Calculated properties

Calculations on BaPtGa (space group P-6m2) with r2SCAN meta-GGA yield a density of 8.329 g/cc, a ⟨dNN⟩ of 2.852 Å, a cell parameter a of 4.386 Å, a unit-cell parameter c of 4.813 Å and an average Ga-site bond length (3 nearest neighbors) of 2.532 Å.
With HSE06 hybrid DFT, we obtain for Li5Cl4F (space group R-3m) a density of 2.170 g/cc, a ⟨dNN⟩ of 2.446 Å, a cell parameter a of 3.496 Å, a unit-cell parameter c of 42.39 Å and an average Cl-site bond length (6 nearest neighbors) of 2.510 Å.
Calculations on ordered PbGe1.5Si1.5 (space group Amm2) with r2SCAN meta-GGA yield a density of 5.789 g/cc, a ⟨dNN⟩ of 2.508 Å, a cell parameter a of 4.162 Å, a b-axis length of 8.284 Å, a unit-cell parameter c of 11.92 Å and an average distance from Pb to its 4 nearest neighbors of 2.646 Å.
With r2SCAN meta-GGA, we obtain for Hg3BeSeTe3 (space group Pmm2) a density of 7.332 g/cc, a ⟨dNN⟩ of 2.577 Å, a cell parameter a of 4.389 Å, a b-axis length of 8.773 Å, a unit-cell parameter c of 6.309 Å and an average Be-site bond length (4 nearest neighbors) of 2.493 Å.